First-principles data

crystal	case	theory	remark	result
a-InGaZnO (In:Ga:Zn = 5:1:3)	O atom (of those within 4 Å) whose 1s level changes most at an O vacancy (charge 0)	r2SCAN with a full core hole	such values missed their lab check; a learned potential made the glass; some sites may ionize in a larger cell; some sites aren't minima in HSE06	shift in the centre of gravity of the O K-edge absorption with respect to the same atom in the absence of the defect, mean across 21 sites -0.03 eV; change in centroid energy of an atom's O K-edge absorption on introducing the defect, lowest of 21 sites -0.39 eV; shift in the center of gravity of the O K-edge absorption spectrum relative to the same atom in the defect-free structure, highest value among 21 sites 0.21 eV; site-to-site variation in the centroid shift of the oxygen K-edge absorption spectrum (1σ, 21 sites) 0.18 eV; site-averaged oxygen K-edge X-ray absorption centroid shift (6 sites bonded to 2 indium and 1 gallium atoms, each referenced to the same atom without the defect) 0.00 eV; site-averaged oxygen K-edge X-ray absorption centroid shift (5 sites bonded to 3 indium and 1 zinc atoms, each referenced to the same atom without the defect) -0.08 eV
a-InGaZnO (In:Ga:Zn = 2:3:1)	O atom (of those within 4 Å) whose 1s level changes most at an O vacancy (charge +2)	LAK with a full core hole on r2SCAN geometries	such values missed their lab check; a learned potential made the glass; some sites include a lasting rearrangement of the glass	site-averaged oxygen K-edge X-ray absorption centroid shift (7 sites bonded to 1 indium and 2 gallium atoms, each referenced to the same atom without the defect) -0.08 eV; per-atom defect-induced shift of the O K-edge centroid, averaged over the 4 O sites coordinated by 1 In, 2 Ga and 1 Zn -0.25 eV